Computed values

scalar-relativistic r2SCAN predicts that an isolated pair of neutral Ge and In atoms (lowest electronic state found, spin-unrestricted) has a ⟨S²⟩ value at R = 1.4 Å of 0.76, a ⟨S²⟩ value at R = 1.5 Å of 0.76, a ⟨S²⟩ value at R = 1.6 Å of 0.76, a ⟨S²⟩ value at R = 1.8 Å of 0.76, a ⟨S²⟩ value at R = 2 Å of 3.75 and a ⟨S²⟩ value at R = 2.2 Å of 3.75.
ωB97M-V/C-PCM//B3LYP-D4 predicts that the aqueous cleavage of the Ge-Si bond of Ge(SiH3)F2-SiH3 (a cluster model of SiGe) by F⁻ (3 further explicit waters, etchant at 1 mol/L, associative path) (remark: this method missed its lab check) has a Gibbs free energy change ΔG from the free reactants to the 3rd intermediate (bond broken, central atom bearing a new group) at 25 °C of 113.8 kJ mol⁻¹ and a G_rel of the product complex (25 °C, reference: infinitely separated reactants) of -37.8 kJ mol⁻¹.
r2SCAN+rVV10//rev-vdW-DF2 gives RuH(PF₂)(PF₃)₂(a) → RuH(PF₃)₂(a) + PF₂(a) on the ruthenium (0001) surface (remark: the same calculation in rev-vdW-DF2 missed its lab check; the saddle has no imaginary mode on a rigid slab; an earlier saddle may be higher) an ETS − EIS, with the adsorbed reactant as initial state of 0.72 eV.
r2SCAN on r2SCAN+rVV10 geometries gives an O atom (bonded to C, and to Mg of the surface) of intact adsorbed HCOOH on bare MgO(100) (coverage 0.71 per nm²) (remark: at best metastable, as a reacted form is lower) a ground-state q_Bader(O) of -1.35 e, an atoms-in-molecules (AIM) charge on O with the core vacancy present and its charge counted of -0.74 e and an increase in the adsorbate's Bader electron population with the core hole (an overestimate of the charge transfer) of 0.25.
RPBE//rev-vdW-DF2 gives MoOCl4 adsorbed on Si-terminated hexagonal MoSi2(10-11) (remark: the same calculation in rev-vdW-DF2 missed its lab check) an adsorption energy (negative values indicate binding) of -1.38 eV and a ΔE_form (ref. Mo(s), HCl(g), H₂O(g), H₂(g)) of -2.06 eV.
rev-vdW-DF2//r2SCAN+rVV10 gives the reaction [C5H8O2]H* + RuO4 → [C5H8O2]ORuO2(OH)* at a full inhibitor layer of pivalic acid (bound by tBuCOOH → C5H9O2* + ½ H2; 3.9 per nm²) on bare TiN(100) (1.78 nm² cell) (remark: not checked against measurements; the reference layer relaxed to a lower form) a reaction energy from the separated reactants to the adsorbed products of -0.78 eV.
HSE06 gives a boron-on-silicon substitution complexed with a phosphorus-on-silicon substitution (B(Si)–P(Si)) in 3C-SiC [No. 216] (in its lowest form at each charge) (remark: not checked against measurements) a lowest principal elastic dipole moment at charge 0 (positive sign: defect expands the lattice) of -13.4 eV, a middle principal value of the elastic dipole tensor Pij at q = 0 (positive = expands the crystal) of -13.3 eV and a maximum eigenvalue of the elastic dipole tensor Pij for q = 0 (positive = expansive) of -12.8 eV.
LAK predicts that Pd₂LaSb₂ [No. 129] (r2SCAN structure) has an average carrier speed at the Fermi level of 6.75 ×10⁵ m/s.